| Formula | Symmetry | Case | Method | Remark | Result |
|---|---|---|---|---|---|
| In4GaN4Bi | R3m | - | SevenNet-0 (machine-learned potential) | - | lowest optical-branch frequency at the BZ center (negative for an imaginary mode) 22.24 cm⁻¹ |
| KTlHg2Sb2 | P-3m1 | - | GGA-PBEsol | doubtful: it relaxed to a cell whose proportions differ from the given one's by over 8% | lowest optical-branch frequency at the BZ center (negative for an imaginary mode) -25.93 cm⁻¹ |
| Si2H2Cl4 | P21/c | at 2 GPa | HSE06+D3 | - | lowest optical-branch frequency at the BZ center (negative for an imaginary mode) 42.74 cm⁻¹ |
| KNaBeGeI6 | R3 | - | PET-MAD-S 1.6+D3(BJ) (machine-learned potential) | - | lowest optical-branch frequency at the BZ center (negative for an imaginary mode) 22.53 cm⁻¹ |
| Fe4CoAs4 | I4/m | - | MACE-MPA-0 (machine-learned potential) | - | lowest optical-branch frequency at the BZ center (negative for an imaginary mode) 92.11 cm⁻¹ |
| 4H-GeC | P63mc | -4.5% uniaxial strain along [0001] | GGA-PBEsol | - | lowest optical-branch frequency at the BZ center (negative for an imaginary mode) 116.6 cm⁻¹; mean clamped-ion dielectric constant 7.861; isotropically averaged refractive index n(λ → ∞) 2.804; birefringence n∥ − n⊥ relative to the optic axis -0.069 |
| ZrTi2W | P4/mmm | - | PET-MAD-S 1.6 (machine-learned potential) | - | lowest optical-branch frequency at the BZ center (negative for an imaginary mode) 100.7 cm⁻¹ |
| Ti3WRu3Co | P4mm | - | GGA-PBEsol | - | lowest optical-branch frequency at the BZ center (negative for an imaginary mode) 75.06 cm⁻¹ |
| CS2 | P42/mnm | - | r2SCAN+D3(BJ) | - | lowest optical-branch frequency at the BZ center (negative for an imaginary mode) 53.75 cm⁻¹ |
| CsBiH | C2/m | - | GGA-PBEsol | - | lowest optical-branch frequency at the BZ center (negative for an imaginary mode) 15.88 cm⁻¹ |
| V8CrFe3 | C2/m | - | MACE-MPA-0 (machine-learned potential) | - | lowest optical-branch frequency at the BZ center (negative for an imaginary mode) 133.0 cm⁻¹ |
| Pu2O2S | P-3m1 | +2.4% uniaxial strain along [0001], other dimensions held | r²SCAN | - | lowest optical-branch frequency at the BZ center (negative for an imaginary mode) 78.67 cm⁻¹ |
| Li2USe3 | C2/m | - | GGA-PBEsol | - | lowest optical-branch frequency at the BZ center (negative for an imaginary mode) 60.55 cm⁻¹ |
| Sr2In2Bi | Cmmm | - | MACE-MPA-0 (machine-learned potential) | doubtful: it relaxed to a cell whose proportions differ from the given one's by over 8% | lowest optical-branch frequency at the BZ center (negative for an imaginary mode) 30.20 cm⁻¹ |
| Sc3CuPd | P2/m | - | PET-OMat-S (machine-learned potential) | - | lowest optical-branch frequency at the BZ center (negative for an imaginary mode) 18.49 cm⁻¹ |
| U2Mn | P6/mmm | - | r²SCAN | doubtful | lowest optical-branch frequency at the BZ center (negative for an imaginary mode) 125.9 cm⁻¹ |